## tetragonal HfZrO4 (HZO) (P-4m2)
AM05 results
theoretical smallest direct gap: 4.250 eV